the symmetric tilt grain boundary in hcp Os with tilt axis [1-210] and grain boundary plane (10-12) was studied in r2SCAN + Landauer transport (remark: this method missed its lab check; may not be converged), where its area-specific resistance equals 0.785 fΩ m², its mean electron reflectivity equals 53.3 % and its area-normalized Landauer conductance equals 0.6796 ×10¹⁵ S/m². Within a collision-limit estimate on CCSD(T)//PBE0-D3(BJ), the gas-phase reaction ZrCl3(iPr-amd) → ZrCl3 + iPr-amd (iPr-amd: N,N'-diisopropylacetamidinato) (remark: not checked against measurements) is found to have a log10 of an upper bound on the high-pressure rate constant in s⁻¹ at 200 °C of -32.0, a log10 of an upper bound on the high-pressure rate constant in s⁻¹ at 300 °C of -22.9 and a log10 of an upper bound on the high-pressure rate constant in s⁻¹ at 400 °C of -16.5.